Formula	System	Functional	Remark	Energy to move that O into the electrode [eV]
shorted metal-ferroelectric-metal structure of Pca2_1 Hf0.5Zr0.5O2(001) with Au(111) as top and bottom electrodes	8 cation planes thick, ordered alloy, fcc Au strained to fit the film, abrupt single-domain model, polarization counted from cubic fluorite, polarized from bottom to top, with one O moved from the film's outermost layer into the electrode at the top interface, one per 79 Å², neutral cell	LDA on r2SCAN+rVV10 geometries	the same calculation in r2SCAN+rVV10 missed its lab check; an electrode reconstructed; the defect may be spread over several sites	3.54
a shorted capacitor of polar (Pca21) HfO2 (001) between Co-ended CoSi2(001) electrodes	8 cation planes thick, fluorite-type CoSi2 strained to fit the film, abrupt single-domain model, polarization counted from cubic fluorite, polarized from bottom to top, with one O moved from the film's outermost layer into the electrode at the bottom interface, one per 52 Å², neutral cell	RPBE on r2SCAN+rVV10 geometries	the same calculation in r2SCAN+rVV10 missed its lab check; the electrode is strained by up to 5.6%	3.10